{"compound": "Sc2AgIn5", "space_group": "Pbam", "method": "r2SCAN", "volume per atom [A^3/atom]": 21.6}
{"compound": "trigonal K₃Cu₂FeCl₉", "space_group": "P3̄m1, no. 164", "method": "r2SCAN+U", "volume per atom [A^3/atom]": 23.1}
{"compound": "monoclinic Rb₃Dy₂ErS₆", "space_group": "C2/m, no. 12", "method": "r2SCAN+rVV10", "volume per atom [A^3/atom]": 26.7}
{"compound": "rhombohedral KAcTeSe", "space_group": "R3m, no. 160", "method": "r2SCAN+rVV10", "volume per atom [A^3/atom]": 37.2}
{"compound": "YAgGe2", "space_group": "P21/m", "method": "r2SCAN", "volume per atom [A^3/atom]": 20.4}
{"compound": "orthorhombic Sn₃SbAs₄", "space_group": "Cmmm, no. 65", "method": "r2SCAN", "volume per atom [A^3/atom]": 24.0}
{"compound": "tetragonal SrRhPdSn₂", "space_group": "I4̄m2, no. 119", "method": "r2SCAN", "volume per atom [A^3/atom]": 23.4}
{"compound": "tetragonal Y₂InAlC", "space_group": "P4/mmm, no. 123", "method": "r2SCAN", "volume per atom [A^3/atom]": 20.3}